Simulation summary

BaBr2O3 (space group Pnma) by r2SCAN -> ΔEf -1.22 eV/atom
As2Ni4Y (space group P4_2/mnm) by r2SCAN -> magnetization M 0.00 Bohr magnetons per atom